{"formula": "Fd-3m HfW2(111) on Fm-3m NdSb(100)", "xc": "r2SCAN+rVV10", "work of separation [J/m²]": 2.56, "shortest distance across [Å]": 2.70, "contact potential [eV]": 1.18}
{"formula": "tin(100) deposited on VSi-terminated trivanadium silicide (001)", "xc": "r2SCAN+rVV10", "work of separation [J/m²]": 2.42, "work of adhesion (at most twice the metal's surface energy) [J/m²]": 1.19, "contact angle [degrees]": 0, "spacing [Å]": 2.25}
{"formula": "rhombohedral Bi2Te2Se(0001) with a rutile iridium oxide (110) overlayer", "xc": "r2SCAN+rVV10", "remark": "this method failed a lab check: work of separation", "work of separation [J/m²]": 0.72}
{"formula": "hexagonal molybdenum diselenide (0001) with a tetragonal InGaSb2(100) [zincblende (110)] overlayer", "xc": "r2SCAN+rVV10", "work of separation [J/m²]": 0.24, "shortest distance across [Å]": 3.39, "interface dipole [eV]": -0.10}
{"formula": "rhombohedral KHoS2(10-14) with a hexagonal PtSb(10-10) overlayer", "xc": "r2SCAN+rVV10", "remark": "this method failed a lab check: work of separation", "work of separation [J/m²]": 0.42}
{"formula": "tetragonal PZT 50/50 (110) [perovskite (100)] with a D03 LaMg3(100) overlayer", "xc": "r2SCAN+rVV10", "remark": "this method failed a lab check: work of separation", "work of separation [J/m²]": 1.76}
{"formula": "cubic aluminum arsenide (110) with a trigonal calcium iodide (0001) overlayer", "xc": "r2SCAN+rVV10", "work of separation [J/m²]": 0.18, "shortest distance across [Å]": 3.89, "interface dipole [eV]": -0.21}
{"formula": "tetragonal tin dioxide (110) with an orthorhombic SrGd2O4(001) overlayer", "xc": "r2SCAN+rVV10", "work of separation [J/m²]": 1.15, "shortest distance across [Å]": 2.04, "interface dipole [eV]": -0.62}
{"formula": "cubic germanium telluride (100) with a wurtz-stannite AgCd2GaS4(100) overlayer", "xc": "r2SCAN+rVV10", "work of separation [J/m²]": 0.38, "shortest distance across [Å]": 2.38, "interface dipole [eV]": 0.46}
{"formula": "orthorhombic AgCu2PS4(010) with a trigonal platinum diselenide (0001) overlayer", "xc": "r2SCAN+rVV10", "remark": "this method failed a lab check: work of separation", "work of separation [J/m²]": 0.36}
{"formula": "tetragonal silver aluminum sulfide (101) with a tetragonal copper aluminum diselenide (101) overlayer", "xc": "r2SCAN+rVV10", "work of separation [J/m²]": 1.33, "shortest distance across [Å]": 2.28, "interface dipole [eV]": -0.13}
{"formula": "R-3m CuRhO2(01-12) on Fd-3m Si(100)", "xc": "r2SCAN+rVV10", "work of separation [J/m²]": 2.54, "shortest distance across [Å]": 1.71, "interface dipole [eV]": -0.17}